According to AM05, WO2 (space group I41/amd) has a density of states within about 0.2 eV of the Fermi level of 0.286 states/eV per atom.
At the rev-vdW-DF2 level, Zn$_2$AgAl (space group F-43m, No. 216) shows a density of states within about 0.2 eV of the Fermi level of 0.380 states/eV per atom and a mean Fermi velocity of 12.57 10⁵ m/s.
According to DFT (PBE), a nanosheet of TiZrSe$_2$Te$_2$ (remark: doubtful) has a density of states within about 0.2 eV of the Fermi level of 0.271 states/eV per atom.
According to DFT (PBEsol), TaNb$_2$N$_3$ (space group Amm2, No. 38) has a density of states within about 0.2 eV of the Fermi level of 0.088 states/eV per atom.
At the DFT (PBEsol) level, YNi (space group Pm-3m, No. 221) shows a density of states within about 0.2 eV of the Fermi level of 0.637 states/eV per atom, a mean Fermi velocity of 6.483 10⁵ m/s and an energy relative to the Pnma structure of 65.85 meV/atom.
According to DFT (r2SCAN), Al4N2PAs (space group I-42m) has a density of states within about 0.2 eV of the Fermi level of 0.123 states/eV per atom.
At the DFT (PBEsol) level, LaZr$_3$Si$_4$ (space group Pm, No. 6) (-1.5% biaxial strain in the (001) plane) shows a density of states within about 0.2 eV of the Fermi level of 0.440 states/eV per atom.
According to DFT (PBE), ZnSiAsSb (space group R3m, No. 160) (-0.5% biaxial strain in the (0001) plane) has a density of states within about 0.2 eV of the Fermi level of 0.346 states/eV per atom, a mean Fermi velocity of 4.359 10⁵ m/s, an energy relative to the unstrained cell of 0.552 meV/atom and a mean in-plane stress, positive in tension of -0.538 GPa.
According to DFT (LDA), Co$_2$GaSn (space group P4/mmm, No. 123) (at 6 GPa) (remark: doubtful: the average over energy may be far from the value at the Fermi level itself, and can even change the other way) has a density of states within about 0.2 eV of the Fermi level of 0.465 states/eV per atom and a spin polarisation near the Fermi level of 12.24 %.
At the DFT (PBEsol) level, Co$_3$Ag (space group P-6m2, No. 187) (on the lattice of Co3Pd) shows a density of states within about 0.2 eV of the Fermi level of 0.898 states/eV per atom, a mean Fermi velocity of 3.000 10⁵ m/s, a spin polarisation near the Fermi level of -62.45 %, a largest spin moment on one atom of 1.565 μB, a Drude plasma energy (mean over directions) of 5.575 eV and a Drude plasma energy (in the basal plane) of 5.870 eV.
According to DFT (LDA), Ba$_2$NbPbO$_6$ (space group P4/mmm, No. 123) has a density of states within about 0.2 eV of the Fermi level of 0.083 states/eV per atom.
According to DFT (LDA), osbornite (titanium nitride) (-1.5% biaxial strain in the (110) plane) has a density of states within about 0.2 eV of the Fermi level of 0.384 states/eV per atom, a mean Fermi velocity of 7.528 10⁵ m/s, an energy relative to the unstrained cell of 9.185 meV/atom and a mean in-plane stress, positive in tension of -10.58 GPa.